Calculated properties

[r2SCAN meta-GGA] β-Zn2V2O7(110): r2SCAN-calculated adsorption energy E_ads for H2O = -0.84 eV, r2SCAN-calculated adsorption energy E_ads for NH3 = -0.99 eV, E_ads(H2O) − E_ads(NH3) (r2SCAN) = 0.15 eV
[r2SCAN meta-GGA] BaPd2Sb(101) (Pnma), slab: large: r2SCAN-calculated adsorption energy E_ads for H2O = -0.82 eV, r2SCAN-calculated adsorption energy E_ads for NH3 = -0.68 eV, E_ads(H2O) − E_ads(NH3) (r2SCAN) = -0.14 eV
[r2SCAN meta-GGA] PrNiZn(11-21) (P-62m): r2SCAN-calculated adsorption energy E_ads for H2O = -0.83 eV, r2SCAN-calculated adsorption energy E_ads for NH3 = -0.89 eV, E_ads(H2O) − E_ads(NH3) (r2SCAN) = 0.060 eV
[r2SCAN meta-GGA] LaAgAl2 (R-3m), (0001) surface, slab: large: r2SCAN-calculated adsorption energy E_ads for H2O = -0.85 eV, r2SCAN-calculated adsorption energy E_ads for NH3 = -0.82 eV, E_ads(H2O) − E_ads(NH3) (r2SCAN) = -0.021 eV